alpha-ThSi2-type lanthanum disilicide, (100) surface, 6.5 Å thick by GGA-PBE -> mean distance to the nearest neighbour 2.600 Å, distance between the film's outermost nuclei 4.391 Å, shortest distance between two atoms 2.350 Å
GeC in P-6m2 by GGA-PBEsol -> lattice constant a 3.200 Å, lattice constant c 5.509 Å, density 5.754 g/cm³, mean distance to the nearest neighbour 1.788 Å, mean distance from Ge to its 3 nearest neighbours 1.989 Å
InGaAlAs3 in Imm2, (100) surface, 8.2 Å thick by HSEsol -> electron affinity 3.9 eV
PdNiGe2 in Pmn21 by SevenNet-0 (machine-learned potential) -> shear modulus (Hill average) 22.07 GPa, Young's modulus (Hill average) 62.34 GPa